We ran r2SCAN+U on GdCuO2 in R-3m and found that its volumetric mass density is 6.54 g/cm³ and its signed distance to the hull of all other phases (positive above) is 19 meV atom⁻¹.
We ran r2SCAN on MgMnB4 in Cmmm and found that its volumetric mass density is 3.90 g/cm³, its signed distance to the hull of all other phases (positive above) is 7 meV atom⁻¹, its cohesion energy is 5.24 eV/atom and its electronic DOS g(E_F) is 0.09 per eV per atom.
When Ca2CuTa3N6 in R-3m is calculated with r2SCAN+rVV10, the volumetric mass density is 8.84 g/cm³, the signed distance to the hull of all other phases (positive above) is 108 meV atom⁻¹, the cohesion energy is 6.44 eV/atom and the electronic DOS g(E_F) is 0.30 per eV per atom.
We ran PBEsol on BaCu4Te2 in Cmmm and found that its volumetric mass density is 7.53 g/cm³, its signed distance to the hull of all other phases (positive above) is 170 meV atom⁻¹ and its electronic DOS g(E_F) is 0.23 per eV per atom.
When HgGa2SiAs4 in I-42m is calculated with r2SCAN+rVV10, the volumetric mass density is 6.00 g/cm³ and the cohesion energy is 3.22 eV/atom.
We ran r2SCAN on Zn7InCrSn3ON11 in Pm and found that its volumetric mass density is 6.22 g/cm³, its signed distance to the hull of all other phases (positive above) is 24 meV atom⁻¹ and its cohesion energy is 3.63 eV/atom.
When Ti5Be2B8 in Cmmm is calculated with r2SCAN, the volumetric mass density is 4.25 g/cm³, the signed distance to the hull of all other phases (positive above) is 48 meV atom⁻¹, the cohesion energy is 6.25 eV/atom and the electronic DOS g(E_F) is 0.24 per eV per atom.
When Cs2AuPO4 in Cc is calculated with r2SCAN, the volumetric mass density is 5.01 g/cm³ and the cohesion energy is 4.37 eV/atom.
We ran r2SCAN on Zn2Be11S12 in C2 and found that its volumetric mass density is 2.69 g/cm³, its signed distance to the hull of all other phases (positive above) is 45 meV atom⁻¹ and its cohesion energy is 4.32 eV/atom.
We ran r2SCAN+U on TlCuO in C2/c and found that its volumetric mass density is 8.05 g/cm³.
When K2TiMoO6 in I4mm is calculated with r2SCAN, the volumetric mass density is 4.22 g/cm³, the signed distance to the hull of all other phases (positive above) is 62 meV atom⁻¹ and the cohesion energy is 5.44 eV/atom.
When TiC8 in P6/mmm is calculated with r2SCAN, the volumetric mass density is 2.97 g/cm³, the signed distance to the hull of all other phases (positive above) is 343 meV atom⁻¹, the cohesion energy is 7.16 eV/atom and the electronic DOS g(E_F) is 0.18 per eV per atom.
We ran r2SCAN+rVV10 on MgBe2S3 in Cc and found that its volumetric mass density is 2.29 g/cm³, its signed distance to the hull of all other phases (positive above) is 75 meV atom⁻¹ and its cohesion energy is 4.45 eV/atom.
We ran r2SCAN on K3Bi3Ti4V2O18 in P2 and found that its volumetric mass density is 5.60 g/cm³, its signed distance to the hull of all other phases (positive above) is 34 meV atom⁻¹ and its cohesion energy is 5.50 eV/atom.
We ran r2SCAN on BaScSnWO5N in Cm and found that its volumetric mass density is 6.93 g/cm³ and its cohesion energy is 6.01 eV/atom.
When Mg3N2 in R-3c is calculated with r2SCAN, the volumetric mass density is 2.80 g/cm³, the signed distance to the hull of all other phases (positive above) is 56 meV atom⁻¹ and the cohesion energy is 3.81 eV/atom. As measured, Mg3N2 (Ia-3) has a density of 2.712 g/cm³ (298 K) and a cohesive energy of 3.8124 eV per atom (0 K).
When TiNb5SnTe in Pmm2 is calculated with r2SCAN+rVV10, the volumetric mass density is 8.68 g/cm³, the cohesion energy is 5.90 eV/atom and the electronic DOS g(E_F) is 0.95 per eV per atom.
When NbNi in Fd-3m is calculated with r2SCAN, the volumetric mass density is 8.84 g/cm³, the signed distance to the hull of all other phases (positive above) is 88 meV atom⁻¹, the cohesion energy is 5.67 eV/atom and the electronic DOS g(E_F) is 0.94 per eV per atom.
When GaCrO3 in R3c is calculated with r2SCAN, the volumetric mass density is 5.81 g/cm³, the signed distance to the hull of all other phases (positive above) is 25 meV atom⁻¹ and the cohesion energy is 5.21 eV/atom.
When RbIrNbO6 in P2 is calculated with r2SCAN, the volumetric mass density is 5.63 g/cm³, the signed distance to the hull of all other phases (positive above) is 21 meV atom⁻¹ and the cohesion energy is 5.30 eV/atom.
When WAl2C2 in P63/mmc (without spin polarization) is calculated with HSE06, the volumetric mass density is 7.82 g/cm³.
When Fe4CoAlSi4 in R3m is calculated with PBEsol, the volumetric mass density is 6.76 g/cm³, the signed distance to the hull of all other phases (positive above) is 25 meV atom⁻¹ and the electronic DOS g(E_F) is 0.48 per eV per atom.
We ran r2SCAN+U on ZnNi4O5 in R-3m and found that its volumetric mass density is 6.30 g/cm³ and its signed distance to the hull of all other phases (positive above) is 129 meV atom⁻¹.
We ran r2SCAN on Rb2Hg3Se2S2 in Pbcn and found that its volumetric mass density is 6.11 g/cm³, its signed distance to the hull of all other phases (positive above) is 1 meV atom⁻¹ and its cohesion energy is 2.25 eV/atom.